V4GaSnC2 (P-6m2) by PBEsol+DMFT → largest lasting moment of a d shell in the paramagnet 0.195 μB, largest instantaneous moment of a d shell 1.825 μB, mass enhancement of the quasiparticles 1.225